DFT results

PBEsol+DMFT gives the (001) surface of NiAu2 (C2/m) (6.7 Å film) a largest local d moment surviving at long times in the paramagnet of 0.578 Bohr magnetons, a max. d-shell μ_inst of 1.022 Bohr magnetons and an effective mass enhancement of 3.519. HSE06 predicts that the neutral Ba vacancy (VBa) in BaMg2Sb2 (I4/mmm) (45-atom cell) has a calculated largest spacing between adjacent energy levels near the Fermi level of 0.702 eV. r2SCAN predicts that Ge substituting for Al in In2Ga2AlN5 (Cm) (25% Ge) has a cell length a of 10.93 Å, a lattice parameter b of 3.294 Å, a unit-cell edge length c of 8.151 Å, a mean distance between the dopant and its 4 nearest neighbours of 1.904 Å and a volume change per atom of 0.962 %. r2SCAN predicts that ordered Zr1.5Ti0.5TaGe2 (Amm2) has a speed of sound (shear waves, polycrystal) of 3.288 km/s and a θD from elastic constants of 415.6 K. HISS predicts that a (11-20) slab of ordered In1.5Al0.5O3 (P-6m2) (5.1 Å film) has a calculated min. direct gap of 3.417 eV. HSE06 gives Pb incorporated on the As sublattice (PbAs) in PdAsO4 (I4_1md) (1 in 6) an energy of substitution of 0.84 eV. HSE06 predicts that Se incorporated on the Br sublattice (SeBr) (2-fold site) in CsBr3 (R-3m) (1 in 24) has a total spin magnetic moment of the cell of 1 Bohr magnetons and a highest spin moment of any atom of 0.496 Bohr magnetons. PBEsol predicts that Mn2AlSi (P4/mmm) has a density of electronic states g(E) within roughly 0.4 eV on either side of the Fermi level of 0.912 states/eV per atom, a spin polarization P close to the Fermi level of -56.57 % and a highest spin moment of any atom of 1.243 Bohr magnetons. HSE06 gives In incorporated on the Sn sublattice (InSn) (site 1 of 2) in Ba4Sn3O10 (I4/mmm) (1 in 6) (remark: doubtful: a hybrid seldom loses a moment, so this one has probably kept a false state from its start) a calculated largest spacing between adjacent energy levels near the Fermi level of 3.151 eV, a calculated energy of the lowest unoccupied state relative to the highest occupied state of 0.000 eV, a total spin magnetic moment of the cell of 0.000 Bohr magnetons and a highest spin moment of any atom of 0.126 Bohr magnetons. PBEsol gives the (110) surface of MgMnAu2 (Fm-3m) (4.5 Å film) a surface energy per unit area of 1.12 J m-2. vdW-DF predicts that ZrW6B7 (C2/c) (far pair) has a density of electronic states g(E) within roughly 0.4 eV on either side of the Fermi level of 0.364 states/eV per atom. HSE06 gives a (110) slab of Ir2ZnAl (Fm-3m) (10.6 Å film) (remark: doubtful: it includes the strain energy of another functional's geometry) a surface energy per unit area of 2.37 J m-2. SCAN+rVV10 predicts that Ag incorporated on the Pb sublattice (AgPb) in Na2PbI4 (Cmmm) (1 in 4) has a total spin magnetic moment of the cell of 1.002 Bohr magnetons and a highest spin moment of any atom of 0.209 Bohr magnetons. r2SCAN gives a (10-10) slab of Mg3Ir2RhGa3 (P-62m) (18.8 Å film) a density of electronic states g(E) within roughly 0.2 eV on either side of the Fermi level of 0.371 states/eV per atom. PBEsol predicts that ordered LaSe0.75S0.25 (Pm-3m) has a cell volume per atom of 26.6 Å^3/atom. HSE06 gives AuCu3-type ScGa3 (remark: doubtful) a density of electronic states g(E) within roughly 0.4 eV on either side of the Fermi level of 0.294 states/eV per atom.